First-principles data

formula	symmetry	method	CBM effective mass [m0]
BaMoO4	I41/amd	r²SCAN	1.12